Calculated properties

1. Zr3NbC4 in #166: DFT (r2SCAN) G-modulus 187 GPa, modulus of elasticity 449 GPa
2. Sr3CrN3 in #176: DFT (r2SCAN) G-modulus 33 GPa, modulus of elasticity 83 GPa
3. CaV2(PO4)2 in #15: r²SCAN+U G-modulus 44 GPa, modulus of elasticity 113 GPa
4. fluorite-type CoSi2 in #225: DFT (r2SCAN) G-modulus 80 GPa, modulus of elasticity 212 GPa [measured: Young's modulus 160 GPa]
5. K2SiN2 in #72: DFT (r2SCAN) G-modulus 21 GPa, modulus of elasticity 55 GPa
6. FeB-type LaSi: DFT (r2SCAN) G-modulus 41 GPa, modulus of elasticity 103 GPa
7. DyP in #225: DFT (r2SCAN) G-modulus 66.5 GPa, modulus of elasticity 161 GPa
8. CaMg2(PO4)2 in #147: DFT (r2SCAN) G-modulus 33 GPa, modulus of elasticity 87 GPa
9. CaPtSi in Pnma: DFT (r2SCAN) G-modulus 42 GPa, modulus of elasticity 112 GPa
10. In2GeSb2 in #12: r²SCAN+rVV10 G-modulus 10 GPa, modulus of elasticity 28 GPa
11. Zr2Al3C4 in P63/mmc: DFT (r2SCAN) G-modulus 162 GPa, modulus of elasticity 384 GPa [measured: Zr2Al3C4 (P63mc): shear modulus 152 GPa (ceramic), Young's modulus 362 GPa (ceramic)]
12. CuV3O8 in P-1: r²SCAN+U G-modulus 41 GPa, modulus of elasticity 101 GPa
13. CoGa4Al in #140: DFT-PBEsol G-modulus 41 GPa, modulus of elasticity 109 GPa
14. BaHg8 in I4/mmm: DFT (r2SCAN) G-modulus 7 GPa, modulus of elasticity 18 GPa
15. SrMn2As2 in #139: DFT (r2SCAN) G-modulus 22 GPa, modulus of elasticity 58 GPa
16. Li2BiTe3 in #2: DFT (r2SCAN) G-modulus 9 GPa, modulus of elasticity 24 GPa